* FeNi₅PdPt in No. 38, Zn-for-Pt substitution, substituted fraction x = 1/4: DFT-r2SCAN density of states within about 0.4 eV of the Fermi level 0.852 states/eV per atom, net spin moment of the cell 29.39 μB, largest spin moment on one atom 3.306 μB
* ordered WS₁.₇₅Te₀.₂₅ in No. 6, I-for-S substitution (site 6 of 7), substituted fraction x = 1/28: r2SCAN+D3(BJ) lattice constant a 5.561 Å, lattice constant b 3.223 Å, lattice constant c 12.90 Å, mean distance from the doped site to its 3 nearest neighbours 2.794 Å, change in volume per atom 1.609 %
* Ge₆Ir₄Y in No. 121, neutral H interstitial defect, 33-atom supercell, elemental reference states: DFT-PBEsol defect formation energy 0.76 eV
* IrSb₂Sc₆ in No. 189: DFT-HSE06 calculated band gap 0.00 eV
* Ag₂Ga₂Mg₂Zr in No. 12: DFT-PBEsol volume 18.8 Å³/atom
* Nb2Sn3S7Se3 in Cm, sheet, 2 layers: DFT-r2SCAN ionization energy 5.69 eV
* Hf2ZnC, (10-10) film, about 8 Å thick (on the ordered crystal's own axes), with Pb for the outermost Zn: DFT-HSE06 work function 3.83 eV
* IrLa₆O₁₂ in No. 148, neutral La vacancy defect, 38 atoms/cell: vdW-DF-C09 net spin moment of the cell 3 μB, largest spin moment on one atom 0.883 μB
* CoPd₂Ti₃ in No. 123, (110) face, film thickness 7.9 Å: EAM (force field) surface energy 1.56 J/m2
* ordered Na₀.₅Li₀.₅TiIrSn in No. 115: MACE-MPA-0 (machine-learned potential) volume 16.3 Å³/atom
* Ni₂O₅P in No. 70, As-for-P substitution, substituted fraction x = 1/4: PBEsol+DMFT largest lasting moment of a d shell in the paramagnet 1.517 μB, largest instantaneous moment of a d shell 1.705 μB
* Ga₂RhSc₃ in No. 123: DFT-r2SCAN lattice constant a 3.310 Å, lattice constant c 9.831 Å, density 5.815 g/cm³, mean distance to the nearest neighbour 2.843 Å, shortest distance between two atoms 2.801 Å
* Mg₄RbSb₃ in No. 166, neutral Rb interstitial, 32-atom supercell, elemental reference states: rSCAN (remark: doubtful: it includes the strain energy of another functional's geometry) defect formation energy 1.88 eV
* BaCaGaIr in No. 160, (112̄0) face, film thickness 6.5 Å: DFT-r2SCAN density of states within about 0.2 eV of the Fermi level 0.750 states/eV per atom
* ordered Sn₀.₂Ge₀.₈ in No. 88: DFT-HSE06 (remark: doubtful: it includes the strain energy of another functional's geometry) energy of formation 0.03 eV/atom
* FeNiPt in No. 5: EAM (force field) (remark: without LO-TO splitting) top optical phonon 266 cm-1
* AsBaGe in No. 187, (112̄0) face, film thickness 9.2 Å: optB88-vdW work function 3.29 eV
* Mn2CoZn, (110) film, about 8 Å thick, with Mg for the outermost Zn: DFT-r2SCAN net moment 2.13 μB/atom
* ordered W₂.₅Mo₂.₅Ge₃ in No. 1, neutral Ge vacancy defect (next to 5 Mo and 5 W), 32 atoms/cell: r2SCAN+SOC density of states within about 0.4 eV of the Fermi level 0.559 states/eV per atom
* MoSe₁₀Ta₄ in No. 8, Bi-for-Ta substitution (site 3 of 4), substituted fraction x = 1/12: DFT-r2SCAN density of states within about 0.4 eV of the Fermi level 0.474 states/eV per atom
* C₇GeSi₇W in No. 8, near configuration: DFT-HSE06 (remark: doubtful: it includes the strain energy of another functional's geometry) interaction energy of the pair (negative for attraction) -1.318 eV
* CsRbHCl in R3m, (11-20) surface, 4.5 Å film: DFT-PBEsol ionization energy 3.72 eV
* Lu2Ni2Sn in P4/mbm: MS0 calculated band gap 0.00 eV
* Pt₂ScSi₂ in No. 129: PET-OMat-S (machine-learned potential) shear modulus (Hill average) 40.61 GPa, Young's modulus (Hill average) 112.2 GPa, elastic constant C11 186.8 GPa, elastic constant C12 120.4 GPa, elastic constant C13 150.6 GPa, elastic constant C33 233.7 GPa